First-principles data

With DFT-HSE06, we obtain for WHfAg2O6 in R-3 a formation enthalpy of -1.92 eV atom⁻¹.

Calculations on ZnAuPtTi in I-4m2 with r2SCAN+rVV10 (remark: doubtful: it includes the strain energy of another functional's geometry) yield a formation enthalpy of -0.59 eV atom⁻¹.

With rSCAN, we obtain for MgCa2F6 in I4/mmm a directionally averaged hole effective mass (harmonic mean) of 2.762 m_e.

Calculations on Cd2Mg2SSe2Te in Amm2 with DFT-PBEsol yield a wavenumber of the lowest-lying optical phonon at the Brillouin zone centre (negative if imaginary) of 33.70 cm-1.

Calculations on ZnCo in Pm-3m with DFT-PBEsol (remark: doubtful) yield a magnetic moment of 0.31 Bohr magnetons per atom.

Calculations on InZrAg in P63/mmc with DFT-PBEsol yield an elastic constant C33 of 163.9 GPa, an elastic constant C44 of 51.25 GPa, a direction-averaged Drude plasma frequency of 4.521 eV, an unscreened plasma energy in the basal plane of 2.656 eV, an intraband plasma energy for polarisation parallel to the c axis of 6.870 eV and a direction-averaged resistivity scaling figure of merit (ρ_0λ) of 11.49 10⁻¹⁶ Ω m².

Calculations on MgInF3 in Pm-3m with DFT-PBEsol yield a bulk modulus of 76 GPa.

Calculations on Ni2PdSe4 in Cmmm with DFT-PBEsol yield a formation enthalpy of -0.20 eV atom⁻¹.